First-principles data

LDA predicts that Sc$_2$Fe in #139 (compare: elements) has a volume in LDA of 17.42 Å³ per atom, a formation energy in LDA of -0.158 eV per atom and a largest moment on an atom in LDA of 0.00 μB.

r2SCAN gives a (10$\bar{1}$1)-oriented surface of dimagnesium stannide (Mg$_2$Sn) in #189 a surface energy of 0.61 J/m2.

r2SCAN gives Ti$_6$MoCo$_5$ in #123 (remark: the magnetic order is undecided) a largest atomic moment of 1.44 μB, a magnetisation of 0.27 T, a size of the spin polarisation at Fermi level of 39 % and a lead of parallel spins over the best other order of 1 meV per magnetic atom.

r2SCAN gives LiGaAs$_2$O$_7$ in #5 an energy of formation of -1.68 eV/atom.

r2SCAN+U+rVV10 predicts that Ni$_3$Fe$_2$(SeO$_3$)$_6$·2H$_2$O in #2 has a computed excess of a free layer's least direct gap over its band gap of 0.00 eV, a depth of a free layer's highest filled level below the vacuum's of 6.12 eV, a step in the vacuum level across a free layer of 0.00 eV, a computed excess of a free layer's band gap over the crystal's of 0.05 eV and a net moment of a free layer of 0 μB per nm².

PBEsol+DMFT at 600 K with J = 0 eV and a fixed double counting predicts that Ti$_3$TaN in #221 (j: 0.0, double counting: fixed, bands: pbesol, kelvin: 600) has a magnetic ions' share of the states at the poorer edge of the gap by DMFT, taken as 0 if there is no gap or a wide band sets it of 0.00 %.

r2SCAN gives a (100)-oriented surface of TlSe-type InGaTe$_2$ a surface energy of 0.17 J/m2.

r2SCAN predicts that ZrCoGa in #189 (remark: not an altermagnet) has a spin polarisation of a current along its best direction of 0.00 %, a largest altermagnetic splitting of 0.00 eV and a mean altermagnetic splitting of 0.000 eV.